First-principles data

Q: What does HSE06@PBE give for GaBP₂ (R3m, No. 160)?
A: The calculated band gap is 1.1 eV.

Q: What does r²SCAN give for scandium aluminate (C2/c, No. 15)?
A: The calculated band gap is 4.5 eV.

Q: What does HSE06+D3(BJ) give for defect chalcopyrite zinc indium selenide (+2% (001) biaxial strain, out-of-plane dimension fixed)?
A: The calculated band gap is 1.9 eV.
In the lab, unstrained ZnIn2Se4 (thiogallate, I-4) shows a band gap of 1.74 eV (300 K, indirect, optical).

Q: What does PBEsol0 give for Al₂NP (R3m, No. 160) (+1.5% biaxial strain parallel to (0001))?
A: The calculated band gap is 0.9 eV.

Task: estimate the PBEsol result for InAl2N3 (Cmc21) (+0.75% uniaxial strain along [001]).
Answer: calculated band gap 1.5 eV

Q: What does revPBE give for H₂CdGeO₄ (Pm, No. 6) (-0.5% biaxial strain parallel to (001))?
A: The calculated band gap is 1.4 eV.

Task: estimate the PBE+D3(BJ) result for Ga4PAsSb2 (R3m) (on the lattice of In4PAsSb2).
Answer: calculated band gap 0.0 eV

Task: estimate the GLLB-SC result for SnSi₃O₈ (C2/m, No. 12) (+0.5% biaxial strain parallel to (100)).
Answer: calculated band gap 6.0 eV

Task: estimate the PBE+D3(BJ) result for ZrMo3Se3Te5 (Pm) (+2.25% biaxial strain in the (001) plane, other dimensions held).
Answer: calculated band gap 0.0 eV

Q: What does LDA give for Ca₂SrF₆ (I4/mmm, No. 139) (+1% biaxial strain parallel to (001))?
A: The calculated band gap is 7.0 eV.

Task: estimate the HSE06+D3(BJ) result for HgMg₃Se₄ (Pm, No. 6).
Answer: calculated band gap 2.2 eV

Q: What does HSEsol give for PbCdSSe (Pmm2) (on the lattice of HgCdSSe)?
A: The calculated band gap is 0.7 eV.

Q: What does PBEsol give for Zn₃S₂Se (P3m1, No. 156) (+4.5% (0001) biaxial strain, out-of-plane dimension fixed)?
A: The calculated band gap is 1.2 eV.

Task: estimate the PBEsol result for cubic BaSnO3 (Pm-3m) (+1% uniaxial strain along [001], other dimensions held).
Answer: calculated band gap 0.7 eV
In the lab, unstrained BaSnO3 (Pm-3m) shows a band gap of 3.0 eV.

Task: estimate the optB88-vdW result for WMo2ReS8 (Pmm2).
Answer: calculated band gap 0.0 eV

Q: What does MS2 give for hafnium titanate (I-4m2, No. 119)?
A: The calculated band gap is 2.8 eV.
When HfTiO4 (orthorhombic, Pbcn) is measured, the optical gap is 3.42 eV (film, annealed, indirect allowed transition, XPS Hf:Ti 0.38:0.62, optical absorption).